{"compound": "ordered CaS0.5Se0.5", "space_group": "R3m, rhombohedral", "system": "on the lattice of Sr2SSe", "method": "WC", "theoretical band gap [eV]": 2.36}
{"compound": "intermetallic CsNa2Bi", "space_group": "Pmmn, orthorhombic", "method": "MACE-MPA-0 (machine-learned potential)", "volume [Å³ per atom]": 41.5}
{"compound": "intermetallic Ni4CuAgAl6", "space_group": "C2/m, monoclinic", "method": "PET-OMat-S (machine-learned potential)", "energy of formation [eV per atom]": -0.45}
{"compound": "V2TeSe3", "space_group": "P-3m1", "method": "HSE06+D3(BJ)", "energy of formation [eV per atom]": -0.76}
{"compound": "B2 NiAl", "space_group": "Pm-3m", "system": "+1% uniaxial strain along [110]", "method": "hybrid DFT (HSE06)", "remark": "without LO-TO splitting", "top optical phonon [cm⁻¹]": 295}
{"compound": "intermetallic Ti3Ag4", "space_group": "I4/mmm, tetragonal", "method": "DFT (r2SCAN)", "net moment [μB per atom]": 0.12}
{"compound": "Mn2Sr2OTe2F2", "space_group": "I4/mmm, tetragonal", "method": "PBEsol+DMFT", "theoretical band gap [eV]": 3.16}
{"compound": "antifluorite Li2O", "system": "+4.5% uniaxial strain along [001], other dimensions held", "method": "DFT (r2SCAN)", "theoretical smallest direct gap [eV]": 5.813}
{"compound": "InGeO3", "space_group": "P-31m, trigonal", "method": "rVV10", "bulk modulus [GPa]": 97}
{"compound": "Cs2RbIrO6 (cesium rubidium iridium oxide)", "space_group": "Fm-3m, cubic", "method": "PBEsol0", "theoretical smallest direct gap [eV]": 2.234}
{"compound": "AlSrSiN3", "space_group": "P21, monoclinic", "method": "DFT-PBEsol", "volume [Å³ per atom]": 12.2}
{"compound": "SrSb2SnO6", "space_group": "R3, rhombohedral", "system": "+3% uniaxial strain along [0001]", "method": "hybrid DFT (HSE06)", "theoretical smallest direct gap [eV]": 4.348}
{"compound": "intermetallic Pd4Ni", "space_group": "I4/mmm, tetragonal", "system": "-2% uniaxial strain along [110]", "method": "DFT-PBEsol", "density of states within about 0.2 eV of the Fermi level [states/eV per atom]": 1.620, "spin polarisation near the Fermi level [%]": -43.25, "largest spin moment on one atom [μB]": 0.918, "energy relative to the unstrained cell [meV/atom]": 2.239, "uniaxial stress, positive in tension [GPa]": -2.507}
{"compound": "Sn2Pb2SeTe3", "space_group": "R3m, rhombohedral", "system": "+1% biaxial strain in the (0001) plane, other dimensions held", "method": "HLE16", "theoretical smallest direct gap [eV]": 1.137}
{"compound": "RuRh2Pt", "space_group": "I-4m2", "system": "+1% uniaxial strain along [001]", "method": "WC", "volume [Å³ per atom]": 14.0}
{"compound": "LuNi2Si2 (lutetium nickel silicide)", "space_group": "I4/mmm, tetragonal", "system": "+2% uniaxial strain along [100]", "method": "hybrid DFT (HSE06)", "density of states within about 0.2 eV of the Fermi level [states/eV per atom]": 0.387, "energy relative to the unstrained cell [meV/atom]": 3.302, "uniaxial stress, positive in tension [GPa]": 3.796}
{"compound": "intermetallic Mn2AlPd9", "space_group": "P-3m1, trigonal", "method": "MACE-MPA-0 (machine-learned potential)", "volume [Å³ per atom]": 15.2}
{"compound": "HgPbSe2", "space_group": "P-4m2", "method": "GAM", "volume [Å³ per atom]": 37.9}
{"compound": "Cd3ZnSTe3", "space_group": "R3m", "method": "MACE-MPA-0 (machine-learned potential)", "remark": "without LO-TO splitting", "top optical phonon [cm⁻¹]": 249}
{"compound": "Hf2CAs", "space_group": "P63/mmc", "method": "hybrid DFT (HSE06)", "theoretical band gap [eV]": 0.00}
{"compound": "LiVCoAl", "space_group": "F-43m", "method": "WC", "remark": "doubtful: the gap is so narrow that the bands may be inverted", "hole mass (harmonic mean over directions) [m_e]": 0.370}
{"compound": "Zr3Te (zirconium telluride)", "space_group": "P4/mmm, tetragonal", "method": "DFT-PBEsol", "resistivity times mean free path, ρλ (along c) [10⁻¹⁶ Ω m²]": 8.657}
{"compound": "ordered GaAs0.5Sb0.5", "space_group": "Pmm2, orthorhombic", "method": "DFT (LDA)", "energy of formation [eV per atom]": -0.21}
{"compound": "SnO (tin oxide)", "space_group": "Pmn21, orthorhombic", "method": "r2SCAN+rVV10", "lattice constant a [Å]": 3.303, "lattice constant b [Å]": 5.765, "density [g/cm³]": 5.880, "mean distance to the nearest neighbour [Å]": 2.118, "shortest distance from O to its first shell of neighbours [Å]": 2.118, "longest distance from O to its first shell of neighbours [Å]": 2.127, "lab value": "SnO (tetragonal, P4/nmm): density 6.45 g/cm³ (298 K)"}
{"compound": "AlBN2", "space_group": "Cm", "system": "+0.5% biaxial strain in the (010) plane", "method": "PBEsol on HSE06 bands + spin-orbit coupling", "electron mobility at 300 K (mean over directions) [cm²/(V s)]": 39.95, "electron mobility at 300 K (in the strained plane, on average) [cm²/(V s)]": 28.41, "electron mobility at 300 K (normal to the strained plane) [cm²/(V s)]": 63.04, "hole mobility at 300 K (mean over directions) [cm²/(V s)]": 12.20, "hole mobility at 300 K (in the strained plane, on average) [cm²/(V s)]": 1.875, "hole mobility at 300 K (normal to the strained plane) [cm²/(V s)]": 32.84}
{"compound": "GdHAt2", "space_group": "P63/mmc, hexagonal", "system": "on the lattice of LuHAt2", "method": "HSE06+D3(BJ)", "net moment [μB per atom]": 1.75}
{"compound": "GeTaSi2C3Sn", "space_group": "Cm", "method": "PET-MAD-S 1.6 (machine-learned potential)", "volume [Å³ per atom]": 15.3}
{"compound": "LiLa2AuO2Te2", "space_group": "P-4m2", "method": "DFT (r2SCAN)", "lattice constant a [Å]": 4.240, "lattice constant c [Å]": 9.690, "density [g/cm³]": 7.330, "mean distance to the nearest neighbour [Å]": 2.608, "shortest distance from Te to its first shell of neighbours [Å]": 2.801, "longest distance from Te to its first shell of neighbours [Å]": 2.801}
{"compound": "HfTa3N4 (hafnium tantalum nitride)", "space_group": "Pmmm, orthorhombic", "method": "DFT (LDA)", "energy of formation [eV per atom]": -1.53}
{"compound": "intermetallic Sc3Au2Cu", "space_group": "P4/mmm, tetragonal", "method": "SevenNet-0 (machine-learned potential)", "volume [Å³ per atom]": 19.0}
{"compound": "ordered Cd0.75Hg0.25Te", "space_group": "R3m, rhombohedral", "system": "+2.25% uniaxial strain along [1-100]", "method": "GW (G0W0@HSE06)", "theoretical smallest direct gap [eV]": 0.975, "lab value": "Cd0.75Hg0.25Te (alloy, F-43m): optical gap 1.15 eV (film, electrodeposited as x = 0.72, annealed at 300 C with Hg loss, optical absorption)"}
{"compound": "NiCuSb2 (nickel copper antimonide)", "space_group": "P-3m1, trigonal", "system": "-1% biaxial strain in the (11-20) plane", "method": "DFT-PBEsol", "remark": "without LO-TO splitting", "top optical phonon [cm⁻¹]": 253}